Simulation summary

r²SCAN gives Ga2AlPSb2 (I-4m2) a mass per unit volume of 4.691 g/cm³, an average nearest-neighbor distance ⟨d_NN⟩ of 2.538 Å, a lattice constant a of 4.183 Å, a c-axis length of 17.84 Å and a mean Sb-site bond distance (CN = 4) of 2.628 Å.
PBEsol predicts that Co3Pt6Ni2Pd (P-1) has an enthalpy of formation of -0.02 eV per atom.
r²SCAN+D3(BJ) gives ZrTeHBr (R3m) (remark: without LO-TO splitting) a maximum zone-center phonon frequency (no LO-TO splitting) of 1065 cm^-1.
HSE12 predicts that Cu2As (Fm-3m) has a density of electronic states g(E) within roughly 0.2 eV on either side of the Fermi level of 0.311 states/eV per atom and an avg. Fermi velocity v_F of 10.06 10⁵ m/s.